Computed values

According to one-shot HSE06 on r2SCAN+rVV10 orbitals and geometries, a Pca2_1 ZrO₂ (011) slab in vacuum (7 cation layers) (polar c axis, bare surfaces) (remark: not checked against measurements; it may have no barrier to the lower form; only metastable; the k-mesh can miss a band edge) has an E_vac − E_CBM(bulk) at the positive polar face of 0.57 eV and an electron affinity E_vac − EC (bulk EC, surface with negative bound polarization charge) of 2.19 eV.
According to r2SCAN+rVV10, a Pca2_1 Hf₀.₅Zr₀.₅O₂ (111) slab in vacuum (5 cation layers) (polar axis: c, ordering: alternate Hf and Zr planes, cell area: 45 Å², adsorbed per face: 1 H₂O/cell, positive-to-negative face transfer: 1 H⁺/cell) (remark: not checked against measurements; sensitive to the arrangement of H; the k-mesh can miss a band edge) has an E_vac − E_CBM(bulk) at the positive polar face of 2.42 eV and an electron affinity E_vac − EC (bulk EC, surface with negative bound polarization charge) of 1.74 eV.
According to HSE06 on r2SCAN+rVV10 geometries, a free-standing (100) film of 6 cation layers cut from monoclinic (P21/c) HfO2 (with 2 × (O added as a peroxide) on each face per 27 Å² cell) (remark: not checked against measurements; the k-mesh can miss a band edge) has an electron affinity E_vac − EC (bulk EC, avg. of both faces) of 4.58 eV.